{"formula": "non-crystalline InGaZnO4", "case": "Ga atom (neighbours O at 1.81, 1.84, 1.86 and 1.91 Å; nearest metal Zn at 3.10 Å; 2.97 Å from the defect) at interstitial H (charge 0; as H on metal; nearest metals Zn at 1.6 Å, In at 2.0 Å, Zn at 2.5 Å, Zn at 2.7 Å and Ga at 3.0 Å)", "xc": "LAK on r2SCAN geometries", "remark": "a learned potential made the glass; the structure isn't a minimum in HSE06; this form is never the stable one in HSE06", "s-channel spin population in the atom's projector augmented-wave sphere [electrons]": -0.002, "p-orbital spin population in the atom's PAW sphere [electrons]": -0.002, "net spin of d character in the atom's projector augmented-wave sphere [electrons]": 0.000}